Formula	Symmetry	Theory	Result
YFeO3	C2/m	r²SCAN+U	electron density of states mass 14 m_e; effective density of conduction states at 300 K 1.4e+21 per cm³; distance to the next conduction band of its spin 0.27 eV; hole mass 8.1 m_e; hole density of states mass 13 m_e; effective density of valence states at 300 K 1.2e+21 per cm³
Cs2PaI5F	I4mm, #107	HSE06 hybrid DFT	sizes of the largest moments within atomic spheres (Pa) 0.76 μB